crystal & space group & functional & ΔEf [eV per atom] \\
\hline
Ba2Ru3O8 & C2/m & r²SCAN & -1.78 \\
LaInS3 & P21/m & r2SCAN+rVV10 & -1.56 \\